Calculated properties

At the PET-OMat-S (machine-learned potential) level, EuPd3B (Pm-3m) shows a C11 of 178.2 GPa, a C12 of 85.82 GPa and a C44 of -2.80 GPa.

According to MACE-MPA-0 (machine-learned potential), Ru2NiSi2 (P3m1) has a C11 of 127.9 GPa, a C12 of 162.0 GPa, a C13 of 147.8 GPa, a C33 of 276.2 GPa and a C44 of 87.85 GPa.

According to SevenNet-0 (machine-learned potential), MgTiO$_{3}$ (magnesium titanium trioxide) (P4mm) (remark: doubtful: the cell is unstable against strain in DFT) has a C11 of 157.2 GPa, a C12 of 26.56 GPa, a C13 of 28.28 GPa, a C33 of 59.45 GPa and a C44 of -546.5 GPa.

According to GGA-PBEsol, Ru$_{2}$Sb$_{3}$ (R-3c) (remark: doubtful: the cell is unstable against strain in DFT) has a C11 of 111.0 GPa, a C12 of 175.0 GPa, a C13 of 111.7 GPa, a C33 of 172.9 GPa and a C44 of 77.35 GPa.

According to MACE-MPA-0 (machine-learned potential), Ni7Ga (I4/mmm) (on the lattice of Fe7Ga) has a C11 of 216.9 GPa, a C12 of 8.86 GPa, a C13 of 132.2 GPa, a C33 of 91.45 GPa and a C44 of 99.64 GPa.

According to r²SCAN+D3(BJ), ZrTeClI (R3m) (remark: doubtful: the cell is unstable against strain in DFT) has a C11 of 61.14 GPa, a C12 of 68.82 GPa, a C13 of 9.65 GPa, a C33 of 24.52 GPa and a C44 of 6.53 GPa.

According to PET-OMat-S (machine-learned potential), Heusler Ni$_{2}$FeAl has a C11 of 147.6 GPa, a C12 of 170.9 GPa and a C44 of 109.8 GPa.

According to r2SCAN meta-GGA, BaAu$_{4}$Bi$_{4}$ (I4/m) has a C11 of 37.96 GPa, a C12 of 21.96 GPa, a C13 of 34.09 GPa, a C33 of 87.27 GPa and a C44 of 7.17 GPa.

According to GGA-PBEsol, CdHfN$_{2}$ (P3m1) (on the lattice of ZnHfN2) has a C11 of 465.7 GPa, a C12 of 213.2 GPa, a C13 of 243.2 GPa, a C33 of 489.5 GPa and a C44 of -107.0 GPa.

According to vdW-DF2, HfSeI$_{2}$ (R3m) (remark: doubtful: the cell is unstable against strain in DFT) has a C11 of 19.99 GPa, a C12 of 38.99 GPa, a C13 of 8.50 GPa, a C33 of 15.21 GPa and a C44 of 8.19 GPa.

According to MACE-MPA-0 (machine-learned potential), LaP2 (Fm-3m) (remark: doubtful: the cell is unstable against strain in DFT) has a C11 of -13.13 GPa, a C12 of 90.01 GPa and a C44 of -1.77 GPa.

According to MACE-MPA-0 (machine-learned potential), MgTaRuAu (F-43m) (remark: doubtful: the cell is unstable against strain in DFT) has a C11 of 141.5 GPa, a C12 of 165.8 GPa and a C44 of 52.26 GPa.

According to SevenNet-0 (machine-learned potential), LiOsSb$_{2}$O$_{6}$ (R3) has a C11 of 101.0 GPa, a C12 of 60.37 GPa, a C13 of 21.56 GPa, a C33 of 53.05 GPa and a C44 of 7.34 GPa.

According to PET-OMat-S+D3(BJ) (machine-learned potential), Ca$_{2}$BiI (P3m1) has a C11 of 40.15 GPa, a C12 of 15.87 GPa, a C13 of 16.97 GPa, a C33 of 47.45 GPa and a C44 of -3.04 GPa.

According to MACE-MPA-0 (machine-learned potential), HfAuB4 (P6/mmm) (remark: doubtful: the cell is unstable against strain in DFT) has a C11 of 399.7 GPa, a C12 of 129.3 GPa, a C13 of 130.1 GPa, a C33 of 298.1 GPa and a C44 of -117.5 GPa.

According to SevenNet-l3i5 (machine-learned potential), PdNiGe$_{2}$ (P4mm) has a C11 of 117.2 GPa, a C12 of 132.0 GPa, a C13 of 129.2 GPa, a C33 of 229.9 GPa and a C44 of 28.47 GPa.

According to PET-OMat-S (machine-learned potential), MgGeN$_{2}$ (magnesium germanium nitride) (R-3m) has a C11 of 85.38 GPa, a C12 of 75.37 GPa, a C13 of 52.42 GPa, a C33 of 297.1 GPa, a C44 of -231.1 GPa and a highest Γ-point phonon frequency of the simulation cell of 990.2 1/cm.

At the r2SCAN meta-GGA level, AuAgO$_{2}$ (R-3m) (remark: doubtful: the cell is unstable against strain in DFT) shows a C11 of -14.21 GPa, a C12 of 278.2 GPa, a C13 of 105.4 GPa, a C33 of 229.9 GPa and a C44 of 4.61 GPa.

At the MACE-MPA-0 (machine-learned potential) level, Ca2IrPtO6 (P-3m1) shows a C11 of 119.5 GPa, a C12 of 57.37 GPa, a C13 of 65.73 GPa, a C33 of 246.5 GPa and a C44 of -42.72 GPa.

At the WC level, GeSe2 (P3121) (remark: doubtful: the cell is unstable against strain in DFT) shows a C11 of 21.30 GPa, a C12 of 28.52 GPa, a C13 of 8.61 GPa, a C33 of 91.00 GPa and a C44 of 13.93 GPa.

At the PET-OMat-S (machine-learned potential) level, Co2Pt5Ni3Si5 (R3m) shows a C11 of 176.5 GPa, a C12 of 164.6 GPa, a C13 of 146.3 GPa, a C33 of 187.6 GPa and a C44 of 29.47 GPa.

At the PET-OMAD-S (machine-learned potential) level, AuZn$_{2}$Ga (P4/mmm) shows a C11 of 90.48 GPa, a C12 of 95.79 GPa, a C13 of 79.98 GPa, a C33 of 216.4 GPa and a C44 of 42.18 GPa.

According to PET-MAD-S 1.6 (machine-learned potential), AgBiTe$_{2}$ (silver bismuth ditelluride) (R3m) has a C11 of 24.69 GPa, a C12 of 41.14 GPa, a C13 of 19.12 GPa, a C33 of 38.99 GPa and a C44 of -13.30 GPa.

According to MACE-MPA-0 (machine-learned potential), Zr4Mo7Ge6 (Im-3m) has a C11 of 111.4 GPa, a C12 of 193.8 GPa and a C44 of 42.29 GPa.

At the PET-OMat-S (machine-learned potential) level, MgMn$_{4}$Ga$_{3}$ (R-3m) shows a C11 of 158.7 GPa, a C12 of 63.83 GPa, a C13 of 29.39 GPa, a C33 of 175.0 GPa and a C44 of 12.99 GPa.

According to GFN1-xTB (tight binding), bct elemental tin (I4/mmm) has a C11 of 125.7 GPa, a C12 of 173.1 GPa, a C13 of 158.7 GPa, a C33 of 270.8 GPa and a C44 of 123.4 GPa.

According to GGA-PBEsol, Nb$_{6}$GaBi (Pm-3) (remark: doubtful: the cell is unstable against strain in DFT) has a C11 of 235.6 GPa, a C12 of 143.1 GPa and a C44 of -59.38 GPa.

According to SevenNet-0 (machine-learned potential), TiPtNi2Al4 (R3m) has a C11 of 202.4 GPa, a C12 of 153.9 GPa, a C13 of 111.0 GPa, a C33 of 169.5 GPa and a C44 of -0.48 GPa.

According to EAM (force field), AuCu (Pm-3m) has a C11 of 111.1 GPa, a C12 of 121.7 GPa and a C44 of 71.81 GPa.

At the r2SCAN meta-GGA level, TaCoNiPt (F-43m) (remark: doubtful: the cell is unstable against strain in DFT) shows a C11 of 194.3 GPa, a C12 of 296.9 GPa and a C44 of 128.2 GPa.

According to DFT-LDA, Cu2O (Fm-3m) (remark: doubtful: the cell is unstable against strain in DFT) has a C11 of 195.2 GPa, a C12 of 138.2 GPa and a C44 of -25.37 GPa.

According to PET-MAD-S 1.6 (machine-learned potential), Cs$_{2}$Rb$_{2}$HgSb$_{2}$ (R-3m) has a C11 of 12.01 GPa, a C12 of 7.39 GPa, a C13 of 5.53 GPa, a C33 of 26.08 GPa and a C44 of 0.59 GPa.